Q: What does DFT-PBE give for GeSc₂SeTe₃ (space group Imm2, #44) ((100) biaxial strain, ε = +3%)?
A: The direction-averaged hole mass mh (harmonic mean) is 0.297 m_0, the strain energy is 14.64 meV atom⁻¹ and the average in-plane normal stress (+ tensile, − compressive) is 2.485 GPa.

Task: estimate the DFT-PBE result for Ca₄AsBiO (space group I4mm, #107).
Answer: direction-averaged hole mass mh (harmonic mean) 0.260 m_0, G_VRH 33.22 GPa, polycrystalline Young's modulus (Hill) 80.53 GPa, C11 98.21 GPa and C12 27.24 GPa

Q: What does DFT-PBEsol give for GeO₂ (germanium dioxide) (space group Pnma, #62) (remark: doubtful)?
A: The direction-averaged hole mass mh (harmonic mean) is 3.506 m_0.

Task: estimate the DFT-PBEsol result for Sc3InN4 (space group Cmmm) (-1.2% biaxial strain in the (001) plane).
Answer: direction-averaged hole mass mh (harmonic mean) 0.394 m_0, strain energy 4.779 meV atom⁻¹ and average in-plane normal stress (+ tensile, − compressive) -5.630 GPa

Task: estimate the DFT-PBEsol result for Al₂PAs (space group F4̄3m, #216).
Answer: direction-averaged hole mass mh (harmonic mean) 0.281 m_0

Task: estimate the DFT-PBEsol result for TiZrHf₂O₈ (space group Cm, #8) ((010) biaxial strain, ε = -1%).
Answer: direction-averaged hole mass mh (harmonic mean) 2.664 m_0, strain energy 3.098 meV atom⁻¹ and average in-plane normal stress (+ tensile, − compressive) -3.610 GPa

Task: estimate the PBE+D3(BJ) result for AgAlS2 (space group P3m1).
Answer: direction-averaged hole mass mh (harmonic mean) 0.746 m_0

Task: estimate the DFT (LDA) result for Zn₃Pb₂MgSe₆ (space group P31m, #157).
Answer: direction-averaged hole mass mh (harmonic mean) 0.440 m_0